{"formula": "hydroxylated (0001) slab of wurtzite ZnO (bridging OH: 5.6 nm⁻²)", "case": "surface Zn atom (bonded to 4 O; 1.3 Å below the adsorbate-free surface's top heavy atom; one of 2 alike) beside intact adsorbed Cl2, adsorption density 0.92 nm⁻²", "xc": "HSE06 ΔSCF on r2SCAN+rVV10 geometries", "remark": "its lab check passed, but had no case like this; the slab has an unscreened polarization field; partly dissociated, with a bond stretched by over 18%; the slab's own field lowers the top's lines by roughly 0.2 eV against the substrate's; at best metastable, as a reacted form is lower; a bond of the surface opens", "Zn 2p3/2 chemical shift referenced to the substrate's own Zn 2p3/2 line [eV]": 0.71}